{"formula": "CrMn3Te8", "sg": "R-3m", "case": "2D sheet, 2 layers", "xc": "DFT-LDA", "WF [eV]": 5.1}
{"formula": "(11-20) MgLaSc2Pd4 surface", "sg": "R-3m", "case": "6.8 Å film", "xc": "r²SCAN", "WF [eV]": 3.5}
{"formula": "Nb2Ru3Al", "sg": "P4/mmm", "case": "(110) surface, 8.7 Å film", "xc": "r²SCAN+SOC", "WF [eV]": 4.5}
{"formula": "BaMg2Sn2", "sg": "P4/nmm", "case": "(100) surface, 9.7 Å film", "xc": "GGA-PBEsol", "WF [eV]": 3.5}
{"formula": "La5P4As", "case": "(001) thin film, about 11 Å thick ({110} on the underlying cubic axes), with Sc for the outermost La", "xc": "vdW-DF-cx+U", "WF [eV]": 4.5}
{"formula": "(001) Sb5Se8 surface", "sg": "F-43m", "case": "17.5 Å film", "xc": "HSE", "remark": "doubtful: the cells may differ in a second way, such as a distortion that only some of them made, so their differences needn't come from the stated change", "WF [eV]": 4.6}
{"formula": "NbW3Mo2", "sg": "Imma", "case": "(001) surface, 9.0 Å film", "xc": "GGA-PBEsol", "WF [eV]": 4.7}
{"formula": "Cu2Sb2Se5", "case": "neutral Se-on-Cu antisite in a sheet, 36-atom cell", "xc": "r²SCAN", "remark": "doubtful", "WF [eV]": 5.6}
{"formula": "(010) Pt5Al surface", "sg": "Cmmm", "case": "5.8 Å film", "xc": "DFT-LDA", "WF [eV]": 5.7}
{"formula": "(100) SrAgAl2Si surface", "sg": "Imm2", "case": "4.2 Å film", "xc": "v2-sregTM", "WF [eV]": 3.5}
{"formula": "Ca8Y", "sg": "I4/mmm", "case": "(001) surface, 10.9 Å film", "xc": "vdW-DF2", "WF [eV]": 2.9}
{"formula": "(001) HfVGe surface", "sg": "P4/nmm", "case": "7.2 Å film", "xc": "r²SCAN", "WF [eV]": 3.1}
{"formula": "SrCa2Al", "case": "(110) film, about 8 Å thick (on the ordered crystal's own axes)", "xc": "PBEsol+D3", "WF [eV]": 2.9}
{"formula": "(110) Ca3Pd2Ag surface", "sg": "P4/mmm", "case": "5.0 Å film", "xc": "r²SCAN+SOC", "WF [eV]": 2.6}
{"formula": "(100) LaPd2SbP surface", "sg": "P4/nmm", "case": "4.5 Å film", "xc": "MS-B86bl", "WF [eV]": 4.2}
{"formula": "AuCu5", "sg": "Cmmm", "case": "(100) surface, 7.3 Å film", "xc": "r²SCAN+SOC", "remark": "doubtful: the k-mesh, or the interpolation on it, may be too coarse", "WF [eV]": 4.7}
{"formula": "(001) YRuO4 surface", "sg": "P21/c", "case": "10.8 Å film", "xc": "HSE", "WF [eV]": 4.8}
{"formula": "(10-10) Sc3Rh4Zn surface", "sg": "R-3m", "case": "5.1 Å film", "xc": "r²SCAN", "WF [eV]": 3.7}
{"formula": "(001) BaNiSi surface", "sg": "Cmce", "case": "15.0 Å film", "xc": "r²SCAN+rVV10", "WF [eV]": 3.9}
{"formula": "(10-10) CuBiS2 surface", "sg": "R-3m", "case": "10.8 Å film", "xc": "SOGGA", "WF [eV]": 5.2}
{"formula": "(100) PtAl3 surface", "sg": "Pnma", "case": "10.2 Å film", "xc": "DFT-LDA", "WF [eV]": 4.6}
{"formula": "(100) CoNi surface", "sg": "Pnma", "case": "8.5 Å film", "xc": "r²SCAN+rVV10", "WF [eV]": 4.8}
{"formula": "MgZnBi", "case": "neutral Mg-on-Zn antisite in a sheet, 24-atom cell", "xc": "DFT-LDA", "remark": "doubtful", "WF [eV]": 4.1}
{"formula": "(100) CeIr2Ge2 surface", "sg": "P4/nmm", "case": "6.3 Å film", "xc": "GGA-PBEsol", "WF [eV]": 4.1}